First-principles data

* tetragonal LiAg2NbS4 (P-42m): vdW-DF3-opt1 formation energy -0.76 eV/atom
* tetragonal In3P2As (P-4m2): SCAN+rVV10 volume 26.2 Å³/atom